Simulation summary

[r2SCAN meta-GGA] ζ-Mn2N [Pbcn], dilute Si solute: enthalpy of solution of Si substituting for N = 1.61 eV, ΔH_sol(Si on N site) at saturation = 2.94 eV, volume change per Si atom substituting for N = 13.4 Å³
[r2SCAN meta-GGA] La6Sn3O2 [I4/mmm], (001) surface: surface energy σ = 0.54 J/m²
[r2SCAN meta-GGA] monoclinic Ti4TaV (101) [#12]: surface energy σ = 1.96 J/m²
[r2SCAN+rVV10] tetragonal TiSb2 (211) [#140]: surface energy σ = 1.18 J/m²
[r2SCAN meta-GGA] hexagonal Zr10Si3Sb3 [#189], interstitial H atom: Eb of one added H atom = 0.57 eV, effective volume of one added hydrogen atom = 1.7 Å³, total magnetic moment of the cell with one extra H atom relative to the pristine cell = 0.00 Bohr magnetons
[r2SCAN meta-GGA] tetragonal Mn3Al5 [#123]: calculated density = 4.37 g/cm3, energy above the convex hull of competing phases = 47 meV per atom, cohesive energy Ec = 3.69 eV atom⁻¹, N(EF) = 0.32 per eV per atom
[r2SCAN meta-GGA] Th5Pb3Ge [P63/mcm]: net magnetization = 0.00 μB per atom
[r2SCANh] orthorhombic CoPt15Se16 [#69]: calculated band gap = 0.69 eV
[r2SCAN meta-GGA] Ho4Tl5 [P63/mcm], (0001) surface (remark: perhaps lowered by a distortion): surface energy σ = 0.86 J/m²
[HSEsol] tetragonal BeZnSn2As4 [#82]: calculated band gap = 1.21 eV
[HSE06 hybrid DFT] triclinic BiCuP2S6 [#2]: calculated Eg (direct) = 1.92 eV, calculated band gap including spin-orbit coupling = 1.53 eV
[r2SCAN meta-GGA] LaPdAs [P63/mmc]: B0 = 99 GPa
[an estimate of Ce³⁺'s light (r2SCAN+U ΔSCF and a learned potential's force constants)] monoclinic Sr2YSbO6 [#14]: predicted Stokes shift ΔS of the Ce³⁺ activator = 0.31 eV, estimated FWHM of each of the two Ce³⁺ emission bands at 300 K = 263 meV
[DFT (PBEsol)] tetragonal Zr2CoCuSn2 [#115]: modulus of rigidity (G) = 74 GPa, tensile modulus = 186 GPa
[r2SCAN meta-GGA] orthorhombic Ag6InSb [#25]: energy of adsorption of H2O (r²SCAN meta-GGA) = -0.34 eV, energy of adsorption of NH3 (r²SCAN meta-GGA) = -0.57 eV, r²SCAN relative adsorption energy ΔΔE_ads(H2O − NH3) = 0.226 eV
[r2SCAN meta-GGA] tetragonal HfTe [#129]: net magnetization = 0.00 μB per atom